First-principles data

* Cl at the Σ5 (310)[001] symmetric tilt grain boundary in bcc W, most stable interstitial site, one solute atom per 0.79 nm²: r2SCAN (remark: this method missed its lab check) solute segregation energy, referenced to a substitutional site in bulk W (negative values favour segregation) -1.92 eV